Computed values

According to HSE06-D3(BJ)//r²SCAN+rVV10, the reaction HCOOH → O2CH* + H* (by O-H scission, opening one of the surface's Si-O bonds) on methyl-functionalized amorphous SiO₂ (model of SiOCH) with 2.8 Si-CH₃/nm² and 1.4 OH/nm² (1.45 nm² surface unit cell) (remark: not checked against measurements; one patch of a glass that a learned potential made; the slab may have a lower form) has a reaction energy (from the separated reactants to the adsorbed products) of 0.27 eV. At the GGA-PBEsol level, wurtzite Al₀.₇₅Sc₀.₂₅N with 8.33% La on the cation sublattice (zero stress, single Al₃₂Sc₁₂La₄N₄₈ SQS, homogeneous polarization switching via the nonpolar h-BN-like phase) (remark: the same calculation in r2SCAN+rVV10 missed its lab check; real films switch at far lower fields) shows an intrinsic coercive field from the path's steepest slope (forward) of 16.6 MV/cm and an intrinsic coercive field from the path's steepest slope (backward) of 17.0 MV/cm. At the B3LYP-D4/C-PCM level, the SiF₃–H species in the aqueous phase (prior to attack on the bond marked by the dash) shows a Si-H distance (bond to the leaving group) of 1.453 Å. At the ωB97M-V//r²SCAN+rVV10 level, XeF2 adsorbed on hydroxylated wurtzite ZnO(10-10), with 3.0 terminal OH, 3.0 bridging OH and 3.0 H2O per nm² (coverage 0.75 per nm², reacted: split into Xe (unbound) and 2 × F (on Zn), 2 Xe-F bonds opened) (remark: not checked against measurements; other products may be lower) shows a reactive adsorption energy from the gas (negative if exothermic) of -2.16 eV. At the HISS level, an O vacancy in amorphous Ga-Zn oxide (Ga:Zn = 1:2) (156-atom sample no. 6, Fermi level at the conduction band minimum, against ½O2) (remark: a learned potential made the glass; not checked against measurements) shows a lowest formation energy plus long-range migration barrier (charge +2) of 5.86 eV. At the GGA-PBEsol level, polar Pca2₁ HfO₂ containing Sr on 3.12% of cation sites together with compensating O-site vacancies on 1.56% of O sites (Hf₃₁SrO₆₃ SQS (one configuration), (111) film strained biaxially by +1%, collective polarization reversal, anions crossing the cation planes, Pbcm-mediated) (remark: not checked against measurements) shows a switching barrier of 164.0 meV per formula unit, an energy of the reversed state relative to the start, with the dopants left in place of -0.2 meV per formula unit and a spontaneous polarization (half the charge switched along c) of 67.1 μC/cm². At the PBE0-D3(BJ)//ωB97X-D3(BJ) level, Cl⁻ production by DEA to gas-phase TaCl₂ with TaCl as the neutral fragment (remark: not checked against measurements; includes a large, rough spin-orbit shift; a ground state's spin is unsure) shows a thermochemical threshold energy at 0 K of 1.76 eV. At the RPBE level, the Rh-rich antiphase boundary on (1 1 1) with displacement vector 1/2[1 -1 1] in CsCl-type RhAl (remark: not checked against measurements) shows an antiphase boundary energy (at the chemical potential of elemental Al) of 2.765 J/m². According to RPBE//rev-vdW-DF2, PO* → O* + P* on the Si-terminated IrSi(011) surface (b < a < c setting) has an activation barrier from the adsorbed reactant of 1.27 eV. According to one-shot HSE06 on r²SCAN+rVV10 orbitals and geometries, a slab model of the monoclinic HfO₂ (1̄01) surface (P21/c, free-standing, 6 cation layers) (nothing adsorbed on either face) (remark: not checked against measurements; the k-mesh can miss a band edge) has an electron affinity (from the bulk band edge, mean of both faces) of 1.80 eV. At the PBEsol + non-self-consistent spin-orbit coupling on rescaled r²SCAN geometries level, a freestanding [111]-oriented nanowire, 0.77 nm in diameter, of cubic metallic silver (Ag) [Fm3̄m] (periodic cell of 19 atoms, current parallel to the wire, at 300 K) (remark: not checked against measurements) shows a ballistic conductance (Fermi level shifted by -0.2 eV) of 5.81 G₀, a ballistic conductance (Fermi level shifted by -0.1 eV) of 5.95 G₀, a ballistic conductance (Fermi level shifted by +0.1 eV) of 4.60 G₀ and a ballistic conductance (Fermi level shifted by +0.2 eV) of 4.01 G₀. According to r²SCAN+rVV10//rev-vdW-DF2, SiHCl adsorbed on W(110) (remark: the same calculation in rev-vdW-DF2 missed its lab check; some starts fell apart, so it may be short-lived) has a formation energy (against SiH4(g), HCl(g) and H2(g)) of -3.15 eV.